Calculated properties

Crystal; Space group; Functional; Remark; net magnetic moment μ [μB per atom]
Mg5In4Ga4Se17; I-4; r2SCAN+rVV10; -; 0.00
AlInCdGeN4; Pc; r2SCAN+rVV10; -; 0.00
HfSnCl2F4; Cm; optB86b-vdW; -; 0.00
Hg3Cd8TcTe8Se4; Cm; r2SCAN+rVV10; the magnetic order is undecided; 0.00
Pd5Se4; I4/m; DFT-LDA; -; 0.00
Mo6Cd7C4O4; P-3m1; r2SCAN meta-GGA; -; 0.00
BiMg2Te2; P-3m1; r2SCAN+rVV10; -; 0.00
Cs2TaO2F5; P1; r2SCAN+rVV10; -; 0.00
BeMgSi2P4; Pc; HSEsol; -; 0.00
Ru2Zr8N5; P4/nmm; r2SCAN meta-GGA; -; 0.00
Be2YB13; C2/m; r2SCAN+rVV10; -; 0.00
Ta4Ba5O14; Cmmm; r2SCAN meta-GGA; the magnetic order is undecided; 0.03
Ga2ZrGe; I-4m2; r2SCAN meta-GGA; -; 0.00
Hg2Cu3I7; C222_1; r2SCAN+rVV10; -; 0.00
CaN8; Im-3m; r2SCAN meta-GGA; -; 0.00
Ca3Li4Ge2N6; C2/m; r2SCAN+rVV10; -; 0.00